First-principles data

* corundum (aluminum(III) oxide), nearest-neighbor Ga_{Al}–C_{O} pair, charge state +2: r2SCAN O Bader charge (one atom, 2.6 Å from the defect center) -1.61 e, O Bader charge (one atom, 2.7 Å from the defect center) -1.67 e, Al Bader charge (one atom, 3.2 Å from the defect center) 2.52 e, avg. Bader charge (2 O sites, 3.2 Å from defect center) -1.69 e, O Bader charge (one atom, 3.3 Å from the defect center) -1.60 e, O Bader charge (one atom, 4.1 Å from the defect center) -1.68 e
* amorphous Ga-Zn oxide (Ga:Zn = 2:1), O atom (bonded to 2 Ga and 1 Zn; 3.41 Å from the defect) at an O vacancy (charge +2; the missing O was bonded to 2 Ga and 1 Zn; nearest metals Zn at 1.9 Å, Ga at 1.9 Å, Ga at 3.0 Å, Zn at 3.3 Å and Ga at 3.5 Å): HSE06 on r2SCAN geometries (remark: such values missed their lab check; a learned potential made the glass) C_Q (e²qQ/h) of ¹⁷O 5.88 MHz
* a-GaZnO (Ga:Zn = 1:2), O atom (of a hydroxyl; neighbours Zn at 1.92 Å (which has 4 O), Zn at 2.01 Å (4 O), Zn at 2.09 Å (5 O); H at 1.038 Å; 1.04 Å from the defect) at interstitial H (charge -1; as a hydroxyl; nearest metals Zn at 2.2 Å, Zn at 2.4 Å, Zn at 2.4 Å, Zn at 2.5 Å and Zn at 2.6 Å): HSE06 ΔSCF on r2SCAN geometries (remark: a learned potential made the glass; metals trap two of the electrons, and in HSE06 such forms are almost never as stable as charge +1; includes a lasting rearrangement of the glass; without the cell's charged background, about 0.2 eV higher per unit of positive charge) oxygen 1s core-level binding energy minus its mean value in the film without defects 0.74 eV
* a shorted capacitor of wurtzite Al0.67Sc0.33N (0001) between Ru(0001) electrodes, 8 cation planes thick, ordered alloy with zigzag chains of the rarer cation, hcp Ru strained to fit the film, abrupt single-domain model, with 1 N added for each outermost cation at its top interface, polarized away from the top interface, planes counted from the interface that the polarization points away from: r2SCAN+rVV10 (remark: not checked against measurements) mean Bader charge per cation in cation plane 7 2.23 e, mean Bader charge per cation in cation plane 8 2.13 e